Compound  Symmetry  System  Method  Remark  Result
cubic BN (F-43m) with a 1.56% Ge fraction on the B sublattice (1.3×10²¹ cm⁻³)  -  periodically repeated neutral dopants, lattice constants fixed at the undoped r2SCAN values, no SOC  TASK on r2SCAN geometries  not checked against measurements  v_doped/v_undoped (band velocity at the Fermi surface, supercell folding corrected) 0.99; spectral weight of the band crossing EF after unfolding 97 %; site-projected band weight on Ge (Fermi surface) 6.5 %; site-projected band weight at the Fermi surface (replaced atom, before doping) 0.9 %
gallium zinc oxide (amorphous, 1 Ga per 1 Zn)  -  Ga atom (bonded to 4 O; 1.98 Å from the defect) at an O vacancy (charge 0; the missing O was bonded to 2 Ga and 1 Zn; nearest metals Ga at 1.4 Å, Zn at 1.9 Å, Ga at 2.0 Å, Ga at 3.3 Å and Ga at 3.4 Å)  r2SCAN  not checked against measurements; a learned potential made the glass; with the core hole its sign may differ  initial-state Ga 1s core-level binding energy shift relative to the Ga average in the defect-free film 0.24 eV; initial-state Ga 1s core-level shift (CLS) from the same atom's binding energy in the pristine structure 0.17 eV
the aqueous equilibrium [Zr(OH)4(H2O)2] + C4H7NO4 ⇌ [Zr(C4H5NO4)(OH)2(H2O)2] + 2 H2O  -  ligand, in any protonation state: L-aspartate  PBE0-D3(BJ)/SMD//B3LYP-D4 with 12 explicit outer waters  not checked against measurements, and ωB97M-V/SMD's mean absolute error on binding constants is 2.5 log units  decimal logarithm of the equilibrium constant K at 25 °C 7.1
Al2Sc  Fd-3m  free-standing 1.07 nm thick (100) film, 11 atomic layers, both faces Al-terminated, 300 K, current along the less conductive in-plane <110> axis  RPBE on rescaled r2SCAN geometries  not checked against measurements  conductance per unit width in the ballistic limit (Fermi energy shifted by -0.2 eV) 4.75 G₀/nm; conductance per unit width in the ballistic limit (Fermi energy shifted by -0.1 eV) 5.26 G₀/nm; conductance per unit width in the ballistic limit (Fermi energy shifted by +0.1 eV) 5.36 G₀/nm; conductance per unit width in the ballistic limit (Fermi energy shifted by +0.2 eV) 5.80 G₀/nm
reaction Ru(acac)2(CO)2* → Ru(acac)(CO)2* + acac* on Al/Ru-terminated RuAl(110)  -  acac: acetylacetonate  RPBE//rev-vdW-DF2  DFT didn't follow the whole path; the reactant is unbound in this method, so this means little  activation energy from the adsorbed reactant 0.59 eV
the reaction Al(CH3)3* + RhCl(CO)2* → Al(CH3)3Cl* + Rh(CO)2* on Rh(100)  -  -  RPBE//rev-vdW-DF2  this method puts whole depositions too far uphill  ΔE_rxn (species adsorbed separately) 0.27 eV
fluorine substituting for oxygen in amorphous gallium zinc oxide with Ga:Zn = 2:1  -  site: O, original bonds: O–Ga 1.84 Å, O–Ga 1.86 Å, O–Ga 1.87 Å  HISS  a learned potential made the glass; not checked against measurements; one site in one model  Fermi level, counted upwards from the conduction band minimum, at which the ion takes two electrons and parts into a neutral O vacancy and a distant ion (charge +1) -0.35 eV
the reaction SiH(CH3)3* → Si(CH3)3* + H* on Mo(110) precovered with 7.1 CH3 per nm²  -  1.12 nm² cell  rev-vdW-DF2  this method missed its lab check on clean surfaces' barriers  activation energy from the adsorbed reactant 0.49 eV
pristine AlN (10-10) facet  -  C atom (in C8H24N4Ta; bonded to 3 H and N; C-N 1.46 Å; one of 2 alike) of reacted Ta(NMe2)5 (split into C8H24N4Ta (on Al and N) and C2H6N (on Al)), at a coverage of 0.59/nm²  r2SCAN+rVV10  other products may be lower  distance from C to its nearest bonded H neighbour 1.09 angstrom; largest bonded C–H distance 1.10 angstrom; height above the topmost non-hydrogen atom of the adsorbate-free surface 4.9 angstrom
β-Si3N4  P63/m  Cd on Si's site, charge -1, spin 1/2, about Cs symmetry, nucleus: Si with 4 N at 1.73 to 1.74 Å, 3.3 Å from the atom with the most spin, mean of 2 alike  PBEsol on HSE06 geometries  -  N↑ − N↓ in the atom's Voronoi cell 0.001 electrons
oxidative addition reaction PtCl2(CO)2 + HF → PtHCl2F(CO)2 in the gas phase  -  -  ωB97M-V//ωB97X-D3(BJ)  this method missed its lab check on transition metals' reaction enthalpies  ΔH of reaction at 298 K 171.3 kJ mol⁻¹; reaction Gibbs energy ΔrG at 100 °C and 1 bar 220.3 kJ mol⁻¹; reaction Gibbs energy ΔrG at 200 °C and 1 bar 233.8 kJ mol⁻¹; reaction Gibbs energy ΔrG at 300 °C and 1 bar 247.2 kJ mol⁻¹; reaction Gibbs energy ΔrG at 400 °C and 1 bar 260.6 kJ mol⁻¹
In-Ga-Zn oxide (amorphous, 1:3:2 metal atomic ratio)  -  O atom (bonded to 2 Ga and 1 Zn; to 2 Ga and 2 Zn without the defect; 2.25 Å from the defect) at an O vacancy holding one H (charge -1; as H on metal; the missing O was bonded to 2 Ga and 2 Zn; nearest metals Ga at 1.8 Å, Zn at 2.2 Å, Ga at 2.4 Å, Zn at 3.3 Å and Ga at 3.6 Å)  r2SCAN  not checked against measurements; a learned potential made the glass; metals trap two of the electrons, and in HSE06 such forms are almost never as stable as charge +1; without the cell's charged background, about 0.2 eV higher per unit of positive charge; with the core hole its sign may differ  initial-state O 1s core-level binding energy shift relative to the O average in the defect-free film 0.42 eV; initial-state O 1s core-level shift (CLS) from the same atom's binding energy in the pristine structure 0.19 eV